compound  symmetry  case  theory  remark  electron work function [eV]
MgMnAu2  P4/mmm  (110) surface, 9.1 Å film  BLYP  -  3.5
Ti3Pd2  P4/mmm  (110) surface, 8.0 Å film  r²SCAN+rVV10  doubtful  4.1
Hf3Mn2Ag  P4/mmm  (110) surface, 6.6 Å film  WC  -  3.8
Sc2TeS  R3m  (11-20) surface, 3.8 Å film  WC  -  3.7
Pt  -  (111) surface slab, t ≈ 9 Å, outermost Pt atoms replaced with Co  hybrid DFT (HSE06)  doubtful: the cells may be in different spin or electronic states, so their differences needn't come from the stated change  4.5
(110) CoPt surface  #129  7.6 Å thick film  hybrid DFT (HSE06)  -  4.8
(001) Au₆In₃Sb₂ surface  #14  9.8 Å thick film  HISS  doubtful: the cells may differ in a second way, such as a distortion that only some of them made, so their differences needn't come from the stated change  4.6
(010) PtNi₅Al₆ surface  #65  18.5 Å thick film  r²SCAN+rVV10  -  4.9